r2SCAN+rVV10 gives a surface Ga atom (bonded to 4 O, and to Cl of the adsorbate; 0.3 Å below the adsorbate-free surface's top heavy atom) beside reacted HfCl4 (split into Cl3Hf (on Ga and O) and Cl (on Ga)) on bare (010) face of beta-Ga2O3 (surface coverage 0.73 nm⁻²) (remark: the surface is metastable, as it has a lower form; other products may be lower) a shortest bond length Ga-O of 1.88 Å, a longest bond length Ga-O of 2.01 Å and a bond length Ga-Cl (to the adsorbate) of 2.25 Å.